Computed values

We ran r²SCAN on Zr2NiTe4 (Pm, #6) (spin polarization neglected) and found that its calculated density is 6.01 g/cm^3, its energy of cohesion is 4.51 eV/atom and its electronic DOS g(EF) is 0.059 per eV per atom. When the (0001) surface of Pt2Ti4B9 (P3m1, #156) is calculated with r²SCAN, the surface energy γ is 1.8 J/m2. When ordered Hf0.5Ti0.5O2 (C2/m, #12) is calculated with r²SCAN, the cell volume per atom is 13 Å³ per atom. We ran r²SCAN on CaAl2S4 (Pnma) and found that its net magnetic moment μ is 0.0 Bohr magnetons per atom.